{"formula": "amorphous InGaZnO4 (cooled at 270 K/ps)", "case": "O atom (bonded to 2 In, 1 Ga and 1 Zn at 1.89 to 2.33 Å), defect-free, quenched sample 4", "xc": "DFT-r2SCAN", "remark": "such values missed their lab check; a learned potential made the glass", "quadrupole coupling C_Q of ¹⁷O [MHz]": 3.15, "field-gradient asymmetry η": 0.14}